Q: What does r2SCAN meta-GGA give for Hf₀.₅Zr₀.₅O₂ (polar orthorhombic Pca2₁) doped with Y on 6.25% of the cation sublattice and charge-balanced by vacancies on 1.56% of O sites ((111) film, -1% biaxial strain, Hf₁₅Zr₁₅Y₂O₆₃ SQS cell, homogeneous polarization switching with polar and spacer layers interchanged) (remark: the same calculation in r2SCAN+rVV10 missed its lab check; real films switch at far lower fields)?
A: The homogeneous-switching coercive field from the path's steepest slope, forward is 10.3 MV/cm and the ideal coercive field from the steepest point of the switching energy profile, backward is 8.3 MV/cm.

Q: What does r2SCAN on r2SCAN+rVV10 geometries give for a C atom (in C8H13Pt; bonded to 3 H and C) of the adsorbed product of the step Pt(MeCp)Me3 → Pt(MeCp)Me2* + Me* on Ru(0001) slab with an ordered (2×2) overlayer of O adatoms in threefold hcp positions (¼ monolayer) (θ = 0.99 nm⁻²) (remark: the product may have lower forms; the hole is probably overscreened in this small cell; a charge-transfer final state, so the main line may lie higher)?
A: The C Bader charge (core-hole state, incl. hole charge) is -1.11 e and the adsorbate Bader electron gain in the core-hole state (overstates charge transfer) is 0.68.

Q: What does ωB97X-D3(BJ) give for gaseous SeCl4⁺ (doublet, in loosely held pieces, cation of: selenium tetrachloride)?
A: The Hirshfeld charge on Se is 0.57 e, the minimum Hirshfeld atomic charge q(Cl) is 0.10 e, the most positive Hirshfeld charge on a single Cl atom is 0.11 e, the Hirshfeld spin population on the Se atom is 0.00, the lowest spin population on an individual chlorine atom from Hirshfeld analysis is 0.00 and the maximum Hirshfeld spin population on a single Cl atom is 0.99.

Q: What does DD-r2SCAN give for interstitial O (Oᵢ) diffusion in 4H-SiC (path: the lowest for long-range travel within one plane, charge -2) (remark: not checked against measurements)?
A: The migration barrier is 3.40 eV and the migration volume (positive if pressure raises the barrier) is 1.8 Å^3.

Q: What does HISS give for N vacancy close to the Si(001)/Si₄O₅N₂ interface (0.4 Å from interface 1 in a-Si₄O₅N₂, coordinated by 3 Si) (remark: one site in one model; the defect moves or rebonds away from this site; the same calculation in HSE06 missed its lab check)?
A: The effective electron correlation energy, U_eff, of the defect in charge state 0 is 0.20 eV.

Q: What does r2SCAN-D4/SMD//B3LYP-D4 give for the Si–N bond-breaking reaction between H₃PO₄ and Si(NHSiH₃)₃-NH₂ (silicon nitride in the cluster approximation) under aqueous conditions (3 additional explicit water molecules, 1 M etchant, associative mechanism) (remark: this method missed its lab check; the change with temperature is unreliable; ωB97M-V's Si-N barriers are far below those from measured etch rates)?
A: The log10 k (Eyring, per bond, k in s⁻¹, 80 °C, 1 M etchant) is 8.7 and the log10 k (Eyring, per bond, k in s⁻¹, 160 °C, 1 M etchant) is 7.6.

Q: What does transition-state theory on r2SCAN+rVV10 give for the reaction Ge2H6 → GeH2* + H* + GeH3* (in which further bonds part too) on bare Si₀.₅Ge₀.₅(100) slab whose surface dimers are buckled with p(2×2) periodicity (10 Pa gas pressure, 1.22 nm² cell) (remark: this method missed its lab check on sticking probabilities; a lower path may exist; one random arrangement of the alloy; with estimated vibrations)?
A: The log₁₀ of the Arrhenius prefactor for the surface reaction starting from the adsorbed state, in s⁻¹, at 250 °C is 11.6 and the log k (base 10, k in s⁻¹) for the surface reaction from the adsorbed state at 250 °C is 5.5.

Task: estimate the r2SCAN+rVV10 result for the reaction Al (adatom) + Ga (top layer) → Al (top layer) + Ga (adatom) (an adatom's exchange into the top layer) on unpassivated clean GaSb(110) surface (1.58 nm² surface cell) (remark: its electronic state is in doubt).
Answer: E_ZPE(TS) − E_ZPE(initial state) -0.01 eV

Task: estimate the r2SCAN+rVV10 result for Ti-doped monoclinic Hf₀.₅Zr₀.₅O₂ (P21/c) with 6.25% of cation sites substituted (Hf₁₅Zr₁₅Ti₂O₆₄ SQS supercell, one configuration, matched to the polar phase's (111) plane at -2% biaxial strain, own lowest-energy orientation) (remark: the monoclinic phase is strongly distorted).
Answer: effective CN of O 3.2 and mean bond length around O 2.105 Å

Task: estimate the r2SCAN meta-GGA result for an In atom (with a share of the trapped electrons; neighbours O at 2.10, 2.13 and 2.14 Å; nearest metal In at 2.79 Å; 2.74 Å from the defect) at interstitial H (charge -1; as a hydroxyl; nearest metals Zn at 2.4 Å, Ga at 2.5 Å, Ga at 2.5 Å, In at 2.7 Å and Zn at 3.2 Å) in InGaZnO₄ in the amorphous phase (remark: not checked against measurements; a learned potential made the glass; metals trap two of the electrons, and in HSE06 such forms are almost never as stable as charge +1; includes a lasting rearrangement of the glass; without the cell's charged background, about 0.2 eV higher per unit of positive charge; with the core hole its sign may differ).
Answer: In 1s binding energy shift in the initial-state approximation, relative to the In mean in the pristine film 0.21 eV and change in the atom's initial-state In 1s binding energy on introducing the defect 0.45 eV

Q: What does ωB97M-V/C-PCM//B3LYP-D4 give for the aqueous cleavage of the Si-O bond of Si(CH(CH3)2)(OH)2-OSiH3 (a cluster model of a low-k film or a silane's monolayer) by acid hydrolysis with H3O⁺ (3 further explicit waters, etchant at 1 mol/L, associative path) (remark: this method missed its lab check; the change with temperature is unreliable; probably too high, as the hydronium must stay beside the bond)?
A: The log10 k (Eyring, per bond, k in s⁻¹, 80 °C, 1 M etchant) is -3.3 and the log10 k (Eyring, per bond, k in s⁻¹, 160 °C, 1 M etchant) is -2.3.

Task: estimate the r2SCAN+rVV10 result for the etch step (*Ge)2(*SiH)SiF + HF(g) → (*Ge)2SiF2 + *SiH2 (HF breaking the Si-Si dimer bond; Ge in place of two of the site's Si neighbours) on silicon (100)-(2×1) with a single hydrogen on each dimer atom (1.18 nm² surface cell) (remark: not checked against measurements).
Answer: E_ads before reaction (negative = bound) -0.37 eV and ΔE_rxn (separated reactants → product) -1.59 eV